Computed values

We ran LDA+U on Rb_Ba in Ba2LaFeO6 (Fm-3m, no. 225) (1 out of 8) (remark: not the ground state) and found that its total spin moment m_s of the cell is 13 μ_B and its highest spin moment of any atom is 2.767 μ_B.

We ran HSE12 on the Fe2Pt2PdNi (010) surface (Cm, no. 8) (3.8 Å thin film) (remark: doubtful: it includes the strain energy of another functional's geometry) and found that its surface energy σ is 1.85 J/m².